First-principles data

r2SCAN meta-GGA gives C15 TaV2 (Fd-3m) a net magnetic moment μ of 0.00 μB per atom.

HSE06+D3 gives AlSeBr (R3m) a net magnetic moment μ of 0.00 μB per atom.

r2SCAN meta-GGA gives CaTi2O4 (Cmcm) a net magnetic moment μ of 0.00 μB per atom.

r2SCAN+rVV10 gives Na6LiSc14As7S14 (R3) a net magnetic moment μ of 0.00 μB per atom.

r2SCAN+rVV10 gives BaSr2CaSnSeS4 (Cmc21) a net magnetic moment μ of 0.00 μB per atom.

r2SCAN meta-GGA predicts that Ba7Cd2Zn4Hf4O21 (I-4m2) has a net magnetic moment μ of 0.00 μB per atom.

r2SCAN meta-GGA predicts that LuIr3Si7 (R-3c) has a net magnetic moment μ of 0.00 μB per atom.

HSE06 hybrid DFT gives MgPa2O6 (C2/c) a net magnetic moment μ of 0.00 μB per atom.

r2SCAN+rVV10 gives BiInSnGeTe6 (R3) a net magnetic moment μ of 0.00 μB per atom.

r2SCAN meta-GGA predicts that CsBaTaWO6 (F-43m) has a net magnetic moment μ of 0.00 μB per atom.

PBE0 gives Sc4Ga2O9 (Cmc2_1) a net magnetic moment μ of 0.00 μB per atom.

rev-vdW-DF2 gives BaIn2Te2 (R-3m) a net magnetic moment μ of 0.00 μB per atom.